Calculated properties

* rhombohedral SrLa₂SnO₆ (#146), R3 order with 67% unlike pairs: SevenNet-l3i5 (machine-learned potential) (remark: doubtful: a label or description may not fit the structure that was computed) total energy minus that of the R3 configuration in which 71% of pairs are unlike 0.297 meV atom⁻¹